First-principles data

Calculations on Fe4Co8AlSi3 (space group R-3m, #166) with r2SCAN yield a states at the Fermi level per eV per atom of its element (Fe 3d) of 0.061, a states at the Fermi level per eV per atom of its element (Co 3d) of 0.11, a states at the Fermi level per eV per atom of its element (Al 3p) of 0.18 and a states at the Fermi level per eV per atom of its element (Si 3p) of 0.19.
Calculations on VWP4 (space group Cm, #8) with r2SCAN yield a states at the Fermi level per eV per atom of its element (V 3d) of 0.89, a states at the Fermi level per eV per atom of its element (W 5d) of 0.52 and a states at the Fermi level per eV per atom of its element (P 3p) of 0.079.
Calculations on Mg2Pd9Ag (space group P4/mmm, #123) with r2SCAN yield a states at the Fermi level per eV per atom of its element (Pd 4d) of 1.05 and a states at the Fermi level per eV per atom of its element (Ag 4d) of 0.066.
With r2SCAN, we obtain for LiPuN2 (space group I41/amd, #141) a states at the Fermi level per eV per atom of its element (Pu 6d) of 0.076, a states at the Fermi level per eV per atom of its element (Pu 5f) of 0.93 and a states at the Fermi level per eV per atom of its element (N 2p) of 0.082.